| formula | space group | case | functional | remark | result |
|---|---|---|---|---|---|
| gaseous SiHFI | - | name: fluoroiodosilyl radical | ωB97X-D3(BJ) | - | harmonic wavenumber (mode 1 of 6 in ascending order) 184 cm-1; harmonic wavenumber (mode 2 of 6 in ascending order) 393 cm-1; harmonic wavenumber (mode 3 of 6 in ascending order) 649 cm-1; harmonic wavenumber (mode 4 of 6 in ascending order) 769 cm-1; harmonic wavenumber (mode 5 of 6 in ascending order) 881 cm-1; harmonic wavenumber (mode 6 of 6 in ascending order) 2194 cm-1 |
| substrate-free HfO₂ film 5 cation layers thick, cut parallel to the (111) plane of the cubic Fm-3m crystal | - | unpassivated, symmetry enforced | one-shot HSE06 on r²SCAN+rVV10 orbitals and geometries | not checked against measurements; keeps its phase only while its symmetry is held; the k-mesh can miss a band edge | electron affinity (from the bulk band edge, mean of both faces) 2.44 eV |
| gas-phase dissociative ionization e⁻ + SiH3(dmae) → SiH2(dmae) + H⁺ + 2 e⁻ | - | dmae: 2-dimethylaminoethoxo | B2GP-PLYP-D3(BJ)//ωB97X-D3(BJ) | not checked against measurements | thermochemical threshold energy at 0 K 17.33 eV |
| MnP-type NiSi(010)/3.5 C atoms per nm²/MnP-type NiSi(010) junction | - | from bottom to top, no twist between close-packed directions | GGA-PBEsol | the same calculation in r2SCAN missed its lab check; an idealized interface; the parted faces rebuild | work of separation (at the weakest cut) 3.65 J/m² |
| dissociative electron attachment to gas-phase AlCl₂(OH₂) yielding Cl⁻ and AlCl(OH₂) | - | - | PBE0-D3(BJ)//ωB97X-D3(BJ) | not checked against measurements | thermochemical threshold energy at 0 K 0.08 eV |
| β-Si₃N₄(0001) with 6.0 × 10¹⁴ cm⁻² OH and 6.0 × 10¹⁴ cm⁻² NH | - | reaction O-H* + HfCp2Cl2 → O-Hf(C5H5)2Cl* + HCl (HfCp2Cl2 = dichlorobis(cyclopentadienyl)hafnium), supercell area of 1.50 nm² | HSE06-D3(BJ)//r²SCAN+rVV10 | r2SCAN+rVV10 missed its lab check on barriers; the saddle may be that of another motion; the slab has a lower form | activation barrier (from the adsorbed state) 0.86 eV; transition-state energy (relative to the separated reactants) -0.02 eV |
| the gas-phase dissociative ionization e⁻ + HfMeF3 → HfMeF2 + F⁺ + 2 e⁻ | - | - | B2GP-PLYP-D3(BJ)//ωB97X-D3(BJ) | not checked against measurements | thermochemical threshold energy at 0 K 24.49 eV |
| amorphous InGaZnO4 of low density (5.24 g/cm³) | - | O atom (bonded to 2 In, 1 Ga and 1 Zn; 3.60 Å from the defect) at an O vacancy holding one H (charge +1; as H on metal; the missing O was bonded to 2 In and 2 Zn; nearest metals In at 2.2 Å, Zn at 2.3 Å, Zn at 3.2 Å, In at 3.3 Å and Ga at 3.5 Å) | r²SCAN | not checked against measurements; a learned potential made the glass; includes a lasting rearrangement of the glass; without the cell's charged background, about 0.2 eV higher per unit of positive charge; with the core hole its sign may differ | initial-state O 1s binding-energy shift (relative to its element's mean in the defect-free film) 0.51 eV; initial-state O 1s binding-energy shift (relative to the same atom without the defect) 0.00 eV |
| the gas-phase reaction PEtCl2 → PCl2 + Et | - | - | ωB97M(2)//PBE0-D3(BJ) | - | bond dissociation enthalpy at 298 K 293.8 kJ/mol |
| clean Mo(110) surface | - | reaction EtOH → OEt* + H* (by O-H scission; EtOH = ethanol), supercell area of 1.12 nm² | rev-vdW-DF2//r²SCAN+rVV10 | r2SCAN+rVV10 missed its lab check on barriers | activation barrier (from the adsorbed state) 0.23 eV; transition-state energy (relative to the separated reactants) -0.69 eV |
| gas-phase dissociation pyridazine → C4H3N2 (SMILES [c]1ccnnc1) + H | - | - | CCSD(T)//ωB97X-D3(BJ) | not checked against measurements | bond dissociation energy at 0 K 4.75 eV |
| rock salt-type ZnO:Be (4.17% of cations) | - | fully relaxed, single Zn₄₆Be₂O₄₈ SQS | LDA | not checked against measurements | lattice constant a 4.207 Å |
| fluorinated monoclinic ZrO2(-111), with 18.0 F per nm² | - | - | HSE06//r²SCAN+rVV10 | the surface is metastable, as it has a lower form; a thin slab's edges, which may be those of its other face | valence band maximum relative to the vacuum level -10.42 eV; conduction band minimum relative to the vacuum level -4.66 eV |
| D011 Al₃Ni | - | - | PBEsol + Boltzmann transport | the same calculation in r2SCAN missed its lab check | phonon-limited resistivity at 673 K (along a) 32.8 μΩ cm; phonon-limited resistivity at 673 K (along b) 26.0 μΩ cm; phonon-limited resistivity at 673 K (along c) 33.3 μΩ cm; phonon-limited resistivity at 673 K (averaged over directions) 30.3 μΩ cm |
| freestanding anatase-phase (I41/amd) TiO₂ nanosheet with (101) faces and 4 cation layers | - | 2×1 surface unit cell, area 39 Å², H₂O adsorbed on both sides, 1 on each | r²SCAN+rVV10 | this method missed its lab check | surface energy (mean of both faces, relative to the crystal and free H2O at 0 K) 0.41 J/m2; energy change from the bare film (per H2O taken up, negative if favorable) -1.036 eV |
| ordered Hf₀.₅Zr₀.₅O₂ | P2₁, no. 4 | interstitial phosphorus, atomically ordered alloy, growth limit most favourable to defect formation, phosphorus chemical potential of 0 eV measured from the element | r²SCAN with HSE06 band edges | a lower state may be missing; not checked against measurements | formation energy with Fermi level at valence band top (charge +3) -4.29 eV; formation energy with Fermi level at valence band top (charge +2) -0.41 eV; formation energy with Fermi level at valence band top (charge +1) 2.29 eV; formation energy with Fermi level at valence band top (charge 0) 6.48 eV; formation energy with Fermi level at valence band top (charge -1) 9.73 eV; formation energy with Fermi level at valence band top (charge -2) 14.24 eV |
| gas-phase reaction Nb(NtBu)(OtBu)3 → Nb(NtBu)(OtBu)2 + OtBu | - | - | r²SCAN-D4//PBE0-D3(BJ) | not checked against measurements | bond dissociation enthalpy at 298 K 442.9 kJ/mol |
| H/InP(001)-(2×2) | - | reaction As4(g) → As4* (adsorption of a growth species), one H on each dimer, 1.39 nm² cell | HSE06-D3(BJ)//r²SCAN+rVV10 | its k-points omit Γ, so the gap may be too wide | calculated gap of the thin slab with its surface states (before adsorption) 1.90 eV; highest occupied level of the slab (before adsorption, relative to vacuum) -5.30 eV; lowest unoccupied level of the slab (before adsorption, relative to vacuum) -3.40 eV; calculated gap of the thin slab with its surface states (with the molecule adsorbed) 1.90 eV; highest occupied level of the slab (with the molecule adsorbed, relative to vacuum) -5.12 eV; lowest unoccupied level of the slab (with the molecule adsorbed, relative to vacuum) -3.22 eV |
| clean Si(001)-(2×1) under +1.5% biaxial strain | - | reaction Sb (second layer) + Si (top layer) → Sb (top layer) + Si (second layer) (direct exchange between the top two layers; the two bonded atoms swap places directly, with no adatom or vacancy to help), surface supercell of 2.44 nm² | RPBE//r²SCAN+rVV10 | not checked against measurements; a bare dimer is flat rather than buckled in some state; on this stretched face a flat dimer may be lower | reaction energy -0.88 eV |
| atomic O adsorbed on bare Ni(100) | - | coverage 1.04 per nm² | RPBE | - | shortest bond from adsorbate O to surface Ni 1.97 Å |
| the reaction Ru(EtCp)2* → Ru(EtCp)* + (EtCp)* on Ru(0001) | - | - | harmonic transition-state theory on RPBE//rev-vdW-DF2 | the path may rise further; only an estimate, as no saddle converged; the reactant is unbound in this method, so this means little | log10 of the forward rate constant in s⁻¹ (200 °C) -7.1; log10 of the forward rate constant in s⁻¹ (300 °C) -3.5; log10 of the forward rate constant in s⁻¹ (400 °C) -1.0 |
| α-cristobalite SiO₂(101) with single silanols (one OH per surface Si) at 4.9 per nm² | - | reaction Al-O-H* + Hf(NMe2)4 → Al-O-Hf(NMe2)3* + HNMe2 (next cycle's ligand exchange; following O-H* + AlMe3 → O-AlMe2* + CH4 and then O-AlMe2* + H2O → O-AlMe(OH)* + CH4 and then O-AlMe(OH)* + H2O → O-Al(OH)2* + CH4; the grafted Al is bonded to one O and one OH of the surface), surface supercell of 1.63 nm² | r²SCAN+rVV10 | other bonds change too | Bader charge of the reacting O atom at the transition state -1.47 e; Bader charge of the reacting H atom at the transition state 0.58 e; Bader charge of the reacting Hf atom at the transition state 2.49 e; Bader charge of the reacting N atom at the transition state -1.25 e |
| adsorbed MoCl₅ on clean RuO₂(110) | - | 0.85 intact molecules per nm² | vdW-DF2 | the same calculation in r2SCAN+rVV10 missed its lab check; at best metastable, as a reacted form is lower in r2SCAN+rVV10 | adsorption energy (negative if bound) -1.76 eV |
| fluorinated β-Ga₂O₃(010) with 11.6 F/nm² | - | ligand transfer F* + SiBr4 → Br* + SiFBr3, which hands Br to a top Ga atom (originally bonded to 3 F and 2 O), cell area 1.37 nm² | r²SCAN+rVV10 | the saddle covers only part of the step; the surface is metastable, as it has a lower form | zero-point correction to the activation barrier (from the adsorbed state) -0.01 eV; zero-point correction to the transition-state energy (relative to the separated reactants) 0.01 eV |
| aqueous-phase scission of the indium–nitrogen bond in InCl₂(H₂O)-NH₂ (a molecular model for InN) by HCl | - | 3 extra explicit H2O, [preassociated etchant] = 1 M, via initial coordination of the entering group to the metal | ωB97M-V/SMD//B3LYP-D4 | this method missed its lab check; the change with temperature is unreliable; the metal has fewer neighbors than in many solids, so may react far more easily than its film; the metal may hold too few waters; ωB97M-V's barriers on metals are below measured ones | Gibbs energy barrier at 80 °C (largest rise from the reactants or any minimum reached first) 49.8 kJ/mol; log10 of the Eyring rate per bond in s⁻¹ (80 °C, 1 mol/L of preassociated etchant) 5.5 |
| diamond-cubic Ge | Fd-3m | interstitial Li, charge +1, no free-carrier scattering | r²SCAN + T-matrix and Boltzmann transport | this method missed its lab check on dopants that give free carriers | lattice thermal conductivity at 300 K (1e17 defects/cm³) 60.4 W/(m K); lattice thermal conductivity at 300 K (1e18 defects/cm³) 60.3 W/(m K); lattice thermal conductivity at 300 K (1e19 defects/cm³) 59.5 W/(m K); lattice thermal conductivity at 300 K (1e20 defects/cm³) 54.2 W/(m K); lattice thermal conductivity at 300 K (1e21 defects/cm³) 38.9 W/(m K) |
| zinc-blende GaAs | F-43m | interstitial As, charge 0, spin 1/2, about Cs symmetry, nucleus: Ga with 5 As at 2.44 to 2.72 Å, 2.72 Å from the atom with the most spin, mean of 2 alike | r²SCAN on HSE06 geometries | - | net spin on the atom (in its Voronoi cell) 0.009 electrons |
| w-aluminum nitride | - | ruthenium on the aluminum site, +1 charge state, 1 × 10²⁰ defects per cm³, at 300 K within the relaxation time approximation, excluding scattering by free carriers | HSE06 (partly with r²SCAN force constants) + T-matrix and Boltzmann transport | the same calculation in r2SCAN missed its lab check on dopants that give free carriers; the defect's scattering is probably a little low; from a small supercell, whose images affect the defect strongly | phonon frequency (below which 50% of the heat is carried) 6.1 THz; phonon mean free path (below which 50% of the heat is carried) 71 nm |
| Os-Al compound Os₂Al₃ | I4/mmm, no. 139 | osmium-on-aluminum antisite, Wyckoff position 2a of Al | RPBE | - | local magnetic moment of the Os defect atom along the cell's 1.13 μB |
| an O vacancy with added Cl near the interface of amorphous Al2O3 on bixbyite In2O3(001) | - | 5.2 Å into the amorphous Al2O3 from interface 1 | HSE | one site in one model | net spin moment (charge state +1) 0.00 μB; length of the Cl atom's shortest bond, to Al (charge state +1) 2.242 Å; intrinsic atomic orbital (IAO) charge of the Cl atom (charge state +1) -0.08 e |
| rubidium telluride (RbTe₆) | C2/c, no. 15 | crystal structure from r2SCAN, cell edges b, a, c in order of increasing length | r²SCAN + SOC + Boltzmann transport with a constant mean free path | not checked against measurements; without dispersion, so weakly bound layers or chains may lie too far apart | transverse orbital magnetoresistance Δρ/ρ (averaged over three axes, with field times mean free path at 100 T nm) 2.6 %; transverse orbital magnetoresistance Δρ/ρ (averaged over three axes, with field times mean free path at 1000 T nm) 150 %; longitudinal orbital magnetoresistance Δρ/ρ (averaged over three axes, with field times mean free path at 100 T nm) 1.4 %; longitudinal orbital magnetoresistance Δρ/ρ (averaged over three axes, with field times mean free path at 1000 T nm) 62 % |
| OH-terminated α-Al₂O₃(0001) with 15.3 bridging OH nm⁻² | - | band of the O-H stretch of OH bonded to two Al (the higher in wavenumber of 2 such; 7 modes per cell), simulation cell of 1.4 nm² | GGA-PBEsol | not checked against measurements; rough, from few k-points | infrared intensity (per cell, summed over both in-plane directions) 28 km/mol |